Calculated properties

[LDA] Al2IrRhBa (I-4m2), keeping the BaRhIrSn2 lattice: electronic DOS in a window of about ±0.2 eV centered on the Fermi energy = 0.412 states/eV per atom
[HISS] Cd5S2Se2Te (R3m): calculated band gap = 1.11 eV
[r2SCAN+SOC] Au2KRbSeS (Amm2), -1% (001) biaxial strain: V/N = 30.0 Å3/atom
[AM05] Rh2MgSrN2 (P4/mmm) (remark: doubtful: it includes the strain energy of another functional's geometry): enthalpy of formation = -0.22 eV per atom